Simulation summary

Within r2SCAN meta-GGA, Sr2Rh12As7 (P-6) is found to have a width of the photon-energy range with indefinite permittivity of 0.00 eV, a chroma of 3, a L* colour parameter of 79, an a* of -1, a CIE 1976 colour parameter b* of 3 and a smallest eigenvalue of the plasma frequency tensor of 1.76 eV.

Within r2SCAN meta-GGA, SrCa2Rh (Cmcm) is found to have a volumetric mass density of 3.50 g/cm3, an energy above the convex hull of competing phases of 26 meV/atom, an E_coh per atom of 3.11 eV per atom and a DOS at the Fermi level of 0.59 per eV per atom.

Within r2SCAN meta-GGA, the (001) surface of Zr6Sn2O (P4/mnc) is found to have a surface energy of 1.46 J m-2.

Ni6GeSb (P-6m2) was studied in r2SCAN meta-GGA, where its volumetric mass density equals 9.60 g/cm3, its energy above the convex hull of competing phases equals 57 meV/atom, its E_coh per atom equals 4.42 eV per atom and its DOS at the Fermi level equals 0.51 per eV per atom.

The (105) surface of HfTi2N3 (Immm) was studied in r2SCAN meta-GGA, where its WF equals 2.59 eV.

La3HgO2 (Immm) was studied in r2SCAN meta-GGA, where its heat of formation equals -2.25 eV per atom.

Within G0W0 with spin-orbit coupling, Cd3Te2S (P3m1) is found to have a calculated band gap Eg of 0.94 eV.

Hf2Ir5Si3 (Cmc21) was studied in phonons alone in r²SCAN, at 300 K, where its electron MFP at 300 K from r²SCAN equals 3.5 nm.

Within r²SCAN with the coupling to phonons, Zr3BN (Cmcm) is found to have a γ (r2SCAN, with SOC correction if any) of 9.10 mJ/(mol K²).

CaAu4Cd2 (I4/mmm) was studied in r²SCAN, with independent particles, where its film extinction coefficient at 365 nm equals 2.23 and its real part of the film's complex refractive index at 365 nm equals 1.33.

MgPd3As (C2/m) was studied in r²SCAN+rVV10, where its bulk modulus K equals 132 GPa.

La2Al7 (C2/m) was studied in r2SCAN meta-GGA, where its net spin moment equals 0.00 Bohr magnetons per atom.